Compound, Symmetry, Case, Theory, D(E) averaged from about 0.4 eV below to about 0.4 eV above E_F [states/eV per atom]
C3Ge3Si4Sn2, "P3m1, #156", "neutral Sn vacancy defect (Vac_{Sn}) (4-fold site), calculated in a cell of 36 atoms", PBEsol, 0.241
CaPt4Sc, "F-43m, #216", "neutral antisite Ca on the Sc sublattice (Ca_{Sc}), calculated in a cell of 24 atoms", SCAN, 0.633
CHf5N5Zr, "P1, #1", "P substituting for C (P_{C}), sublattice concentration 1/4", r2SCAN, 0.293
WGeSi, I4mm, -, PBE, 0.211